Simulation summary

GLLB-SC predicts that InAlS3 (space group R3c) (+2% (0001) biaxial strain) has a calculated Eg (direct) of 3.174 eV.